- Ti₂PdGe₂ [#127], Pb on the Ge site, dopant: Pb, 12.5%: MGGAC average DOS within approximately ±0.4 eV of the Fermi level 0.675 states/eV per atom
- Ti₃Ge(001) surface [#63], t_film = 9.1 Å: MVS average DOS within approximately ±0.2 eV of the Fermi level 1.170 states/eV per atom